Calculated properties

| formula | space group | method | E_form [eV per atom] |
|---|---|---|---|
| PbHg5S4Se2 | P3m1 | BEEF-vdW | -0.1 |
| Ba2AuP (barium gold phosphide) | R3m, #160 | PET-OMat-S (machine-learned potential) | -0.9 |